Computed values

* monoclinic InGaZnO4 (P2/m), substitutional Re impurity at the Ga site, Ga and Zn ordered in rows, charge +3, spin 1/2, about Cs symmetry, nucleus: Ga with 4 O at 1.84 to 1.93 Å, 3.29 Å from the atom with the most spin: PBEsol on HSE06 geometries quadrupole coupling eQVzz/h of ⁶⁹Ga 15.4 MHz, net spin on the atom (in its Voronoi cell) 0.014 electrons
* α-cristobalite SiO2(101) with 4.9 single silanols per nm², reaction O-Hf(NEtMe)3* + MeOH → O-Hf(NEtMe)2(OMe)* + HNEtMe (co-reactant's ligand exchange; following O-H* + Hf(NEtMe)4 → O-Hf(NEtMe)3* + HNEtMe; the grafted Hf is bonded to one O and one OH of the surface), 1.63 nm² cell: r²SCAN+rVV10 lower bound on the transition state's imaginary frequency 571 cm-1